First-principles data

- aluminum nitride (space group P63mc), Ge_N at the (10-10) IDB* inversion domain boundary, in the q = -1 charge state: DFT (r2SCAN) (remark: not checked against measurements) segregation energy (on the site nearest the fault plane, negative if bound) 0.010 eV, segregation energy (on the lowest site near the fault, negative if bound) -0.013 eV
- GaP (space group F-43m), Sn on Ga's site at the intrinsic stacking fault on (111), charge +1: PBEsol on rescaled r²SCAN geometries (VASP) (remark: not checked against measurements; uncertain by about 0.005 eV from the potential step across the fault) segregation energy (on the site nearest the fault plane, negative if bound, from the side of the polar fault on which the guest's energy is lower) -0.031 eV
- niobium metal (space group Im-3m), Nb-site Mo at the energy barrier top for 1/2[1-11] shear on (110): DFT (r2SCAN) (remark: not checked against measurements) segregation energy (on the site nearest the fault plane, negative if bound) 0.211 eV, segregation energy (on the lowest site near the fault, negative if bound) -0.003 eV, change in the fault energy per 1% of sites (estimated for a dilute random solution) 10.1 mJ/m²
- SiC (space group F-43m), In on Si's site at the intrinsic stacking fault on (111), charge -1: HSE06 on r²SCAN geometries (VASP) (remark: not checked against measurements; uncertain by about 0.01 eV from the potential step across the fault) segregation energy (on the site nearest the fault plane, negative if bound, from the side of the polar fault on which the guest's energy is lower) 0.038 eV, segregation energy (on the lowest site near the fault, negative if bound, from the side of the polar fault on which the guest's energy is lower) -0.048 eV
- hafnium (space group P63/mmc), titanium on a hafnium site at an I2-type (0001) stacking fault: PBEsol on r²SCAN geometries (remark: not checked against measurements) segregation energy (on the site nearest the fault plane, negative if bound) 0.012 eV, segregation energy (on the lowest site near the fault, negative if bound) -0.024 eV
- gallium(III) nitride (space group P63mc), Al_Ga at the (10-10) IDB* inversion domain boundary, in the q = 0 charge state: PBEsol on r²SCAN geometries (remark: not checked against measurements) segregation energy (on the site nearest the fault plane, negative if bound) -0.032 eV, segregation energy (on the lowest site near the fault, negative if bound) -0.052 eV
- ruthenium metal (space group P63/mmc), interstitial fluorine atom at an I₂-type stacking fault on (0001): RPBE on r²SCAN geometries (remark: not checked against measurements) segregation energy (on the lowest site in the fault, negative if bound) -1.611 eV
- Al3Sc (space group Pm-3m), Mn on Al's site at the superlattice intrinsic stacking fault on (111), with a shift of 1/3[-1-12]: RPBE on r²SCAN geometries (remark: not checked against measurements) segregation energy (on the site nearest the fault plane, negative if bound) -0.148 eV
- Cu (space group Fm-3m), Pb on Cu's site at the intrinsic stacking fault on (111): RPBE on r²SCAN geometries (remark: not checked against measurements) segregation energy (on the site nearest the fault plane, negative if bound) -0.074 eV
- indium(III) nitride (space group P63mc), Sc replacing In at the I1 fault, (0001) plane,, in the q = 0 charge state: DFT (r2SCAN) (remark: not checked against measurements) segregation energy (on the site nearest the fault plane, negative if bound) 0.018 eV, segregation energy (on the lowest site near the fault, negative if bound) 0.001 eV, change in the fault energy per 1% of sites (estimated for a dilute random solution) 0.7 mJ/m²
- gallium(III) arsenide (space group F-43m), B solute atom at an Ga lattice site, coherent TB on (111),, rotation-type twin, total supercell charge 0: HSE06 on r²SCAN geometries (VASP) (remark: not checked against measurements) segregation energy (on the site nearest the fault plane, negative if bound) 0.043 eV, segregation energy (on the lowest site near the fault, negative if bound) -0.011 eV
- NiAl (space group Pm-3m), Sc on Ni's site at the antiphase boundary on (112), with a shift of 1/2[11-1]: PBEsol on r²SCAN geometries (remark: not checked against measurements; the reference site may not be converged; may be too low, as whole planes slid) segregation energy (on the site nearest the fault plane, negative if bound) -1.259 eV
- I_Si in δ-Ni2Si(100) (Ni termination, depth 3.1 Å), unit cell with b < a < c: BEEF-vdW on rescaled rev-vdW-DF2 geometries (remark: the same calculation in rev-vdW-DF2 missed its lab check on pure metals; metastable, as a structure with a displaced host atom lies lower; reference state: a host atom moved far off its site) segregation energy (from the like site 3.5 Å deep, negative if this site is favored) 0.42 eV
- ZrSi2(021) slab with one Al atom substituted at the Zr site 1.1 Å below its Si-terminated surface, axes c < a < b: rev-vdW-DF2 (remark: this method missed its lab check on pure metals; reference state: metastable, as a structure with a displaced host atom lies lower) segregation energy (from the like site 4.6 Å deep, negative if this site is favored) -1.17 eV
- germanium (space group P63/mmc), C_Ge at the (0001) I3 (T2) stacking fault, in the q = 0 charge state: r²SCAN (VASP) (remark: not checked against measurements) segregation energy (on the site nearest the fault plane, negative if bound) 0.002 eV, segregation energy (on the lowest site near the fault, negative if bound) -0.044 eV, change in the fault energy per 1% of sites (estimated for a dilute random solution) 1.9 mJ/m²
- aluminum (space group Fm-3m), Al vacancy at the (111) unstable stacking fault along the 1/6[11-2] slip path: DFT (r2SCAN) (remark: not checked against measurements) segregation energy (on the site nearest the fault plane, negative if bound) -0.084 eV
- titanium disilicide (space group Fddd), N substituting for Si at the (001) stacking fault, shift vector 1/4[110], axes chosen so that b is shortest, a intermediate and c longest: RPBE on r²SCAN geometries (remark: not checked against measurements; the reference site may not be converged; a lower structure may be missing) segregation energy (on the site nearest the fault plane, negative if bound) -0.173 eV
- osmium (space group P63/mmc), hafnium on an osmium site at an I2-type (0001) stacking fault: DFT (r2SCAN) (remark: not checked against measurements) segregation energy (on the site nearest the fault plane, negative if bound) -0.681 eV
- rhodium aluminide (space group Pm-3m), Co_Al at the (110) APB, 1/2[1-11] shift, after a sideways translation away from the ideal geometry: RPBE on r²SCAN geometries (remark: not checked against measurements; an electronic state is unsure) segregation energy (on the site nearest the fault plane, negative if bound) 0.238 eV, segregation energy (on the lowest site near the fault, negative if bound) 0.207 eV
- aluminum arsenide (space group F-43m), Sn_As at the (111) intrinsic stacking fault, in the q = -1 charge state: DFT (r2SCAN) (remark: not checked against measurements) segregation energy (on the site nearest the fault plane, negative if bound, from the side of the polar fault on which the guest's energy is lower) -0.005 eV, segregation energy (on the lowest site near the fault, negative if bound, from the side of the polar fault on which the guest's energy is lower) -0.010 eV
- iridium (space group Fm-3m), Ir-site Te at the energy barrier top for 1/6[11-2] shear on (111): PBEsol on r²SCAN geometries (remark: not checked against measurements) segregation energy (on the site nearest the fault plane, negative if bound) -0.527 eV
- silicon (space group Fd-3m), Pt_i at the (111) ESF, in the q = 0 charge state: PBEsol on rescaled r²SCAN geometries (VASP) (remark: not checked against measurements) segregation energy (on the lowest site in or beside the fault, negative if bound) -0.184 eV
- Co/Si-terminated CoSi(100) with one Co atom 0.1 Å below the surface replaced by Cu: r²SCAN+rVV10 on rescaled rev-vdW-DF2 geometries (remark: the same calculation in rev-vdW-DF2 missed its lab check on pure metals; the slab may have a lower magnetic state) segregation energy (from the like site 4.3 Å deep, negative if this site is favored) -0.97 eV
- zinc(II) oxide (space group P63mc), phosphorus on an oxygen site at an I2-type (0001) stacking fault, in the q = -1 charge state: DFT (r2SCAN) (remark: not checked against measurements) segregation energy (on the site nearest the fault plane, negative if bound, from the side of the polar fault on which the guest's energy is lower) -0.049 eV